Compound & Space group & System & Functional & Remark & Result \\
\hline
ordered Mg$_{0.5}$Zn$_{0.5}$O & Pmc2$_{1}$ & aluminum-on-magnesium substitution, alloy with ordered site occupancies & DD-RSH-CAM & a further charge may be stable; this method missed its lab check & max. stable charge state q 1 e; lowest value of q among the stable charge states 0.00 e \\
ordered AlSb$_{0.125}$As$_{0.875}$ & F-43m & potassium-on-aluminum substitution, ordered alloy, 16e, As×4 at 2.48 Å on average & HSE & - & max. stable charge state q 0.00 e; lowest value of q among the stable charge states -2 e \\
Ru(0001) with a quarter monolayer of atomic oxygen adsorbed at hcp hollows in a (2×2) arrangement & - & F atom (bonded to C; one of 6 alike) of intact adsorbed hexafluoroacetylacetone (enol), adsorbed at an areal density of 0.99/nm² & RPBE ΔSCF on r²SCAN+rVV10 geometries & not checked against measurements & core-level F 1s binding-energy shift (relative to F bonded to C in gaseous Hhfac, a mean over 6 such atoms, after adding the adsorbate-free surface's work function) -2.03 eV \\
α-Al$_{2}$O$_{3}$ & - & osmium-on-aluminum substitution, charge -2, spin 1/2, about C1 symmetry, nucleus: O with 4 Al at 1.79 to 2.08 Å, 4.34 Å from the atom with the most spin & HSE & this charge is never the stable one & oxygen-17 hyperfine interaction tensor eigenvalue closest to zero -6.96 MHz; oxygen-17 hyperfine interaction tensor eigenvalue with the middle absolute value -7.05 MHz; ¹⁷O HFC principal value A$_{ii}$ (greatest in magnitude) -8.52 MHz; A$_{iso}$^core(¹⁷O) 0.19 MHz \\
intermediate in the aqueous cleavage of the Si-O bond of Si(OH)F2-OH by HO2⁻ (keeping its O-O bond) & - & 3 further explicit waters, etchant at 1 mol/L, associative path; at this point: adduct & ωB97M-V/SMD//B3LYP-D4 & - & WBI(Si–O_leaving) 0.70; IAO partial charge of the central Si 1.95 e; q$_{IAO}$(leaving O) -0.93 e \\
2H-AlN & - & complex formed by a beryllium-on-aluminum substitution and a nitrogen monovacancy, charge 0, atom: Al with 3 N at 1.89 to 1.90 Å, 1.9 Å from the defect & PBEsol ΔSCF on r²SCAN geometries & such values missed their lab check, which had only other elements & binding-energy shift of the Al 2p photoemission peak from its position in the defect-free material 0.08 eV \\
gas-phase protolysis MoO2(acac)2 + CH3CH(CH3)OH → MoO2(CH3CH(CH3)O)(acac) + Hacac & - & Hacac: acetylacetone (enol), acac: acetylacetonate & PBE0-D3(BJ)//ωB97X-D3(BJ) & the same calculation in ωB97M-V missed its lab check on transition metals' reaction enthalpies & ΔH$_{r}$(T = 298 K) 12.7 kJ/mol \\
reaction Cu(hfac)(vtms)* → Cu(vtms)* + hfac* on Al/Cu-terminated θ-CuAl2(101) & - & hfac: hexafluoroacetylacetonate, vtms: vinyltrimethylsilane, SiC5H12 & harmonic transition-state theory on optB88-vdW//rev-vdW-DF2 & the same calculation in rev-vdW-DF2 missed its lab check on barriers & log10 k$_{f}$(200 °C) in s⁻¹ 12.0; log10 k$_{f}$(300 °C) in s⁻¹ 12.1; log10 k$_{f}$(400 °C) in s⁻¹ 12.2; log10 of the reactive sticking coefficient at 300 °C 0.0 \\
beta-Ga2O3 & C2/m & Ca on Ga's site next to Fe on Ga's site, charge +1, spin 3/2, on the Ga site with 6 O at a mean 2.00 Å and the Ga site with 6 O at a mean 2.00 Å, about C1 symmetry, nucleus: Ca with 6 O at 2.14 to 2.35 Å, part of the defect, 3.13 Å from the atom with the most spin & HSE & the ground state is unsure & calcium-43 NQCC -4.32 MHz; η 0.50; atomic spin population (Voronoi partitioning) 0.003 electrons; N$_{s}$↑ − N$_{s}$↓ in the atom's PAW sphere 0.003 electrons; N$_{p}$↑ − N$_{p}$↓ in the atom's PAW sphere 0.001 electrons \\
WC & P-6m2 & interstitial zinc & PBEsol on r²SCAN geometries & not checked against measurements & heat of solution of Zn from bulk zinc 7.35 eV \\
Ta$_{2}$AlC & P6$_{3}$/mmc & interstitial sodium diffusion & r²SCAN & - & local magnetic moment on Na in the transition state 0 μ_B; transition-state relaxation volume 16.5 Å3; nearest sodium-aluminum distance at the transition state 2.40 Å; nearest sodium-tantalum distance at the transition state 2.65 Å \\
SiF$_{3}$CH$_{3}$* → CH$_{3}$* + SiF$_{3}$* on Si/Ti-terminated Ti$_{5}$Si$_{3}$(0001) & - & - & RPBE//rev-vdW-DF2 & not checked against measurements; the program warned about an electronic state & surface reaction energy ΔE, each adsorbate in its own cell -0.78 eV \\